Simulation summary

[MS1] ordered In0.8Ga0.2Te in Immm, No. 71 (remark: doubtful): near-Fermi-level density of states (DOS, window half-width ≈ 0.2 eV) = 0.445 states/eV per atom
[HSE12] Rh2O3(II)-type Fe2O3: computed widest gap in the density of states around EF = 2.973 eV, computed E_LUMO − E_HOMO = 2.973 eV, largest local spin magnetic moment μ_spin = 4.224 Bohr magnetons; vs experimental value: Fe2O3 (α, R-3c): band gap = 2.2 eV (pure); Fe2O3 (α, corundum, R-3c): ordered moment = 5 μB (for Fe)